Q: What does MS2 give for ordered Al0.25In0.5Ga0.25As0.75P0.25 (Cm) (remark: doubtful: it includes the strain energy of another functional's geometry)?
A: The energy relative to the composition-weighted average of AlIn2GaAs4 and AlIn2GaP4 in their P-42m forms is 4.659 meV atom⁻¹.